AlCo [Pm-3m], freestanding 1.4-nm-thick (110)-oriented thin film, 7 ML thick; r²SCAN on rescaled PBEsol geometries; density of states at the Fermi level: 0.461 states/(eV atom)
CH2CHCCH* + O* → CHCHCCH* + OH* step on the (10-15) surface of Ru; r²SCAN+rVV10//rev-vdW-DF2 (remark: the same calculation in rev-vdW-DF2 missed its lab check); activation barrier from the separately adsorbed reactants: 1.55 eV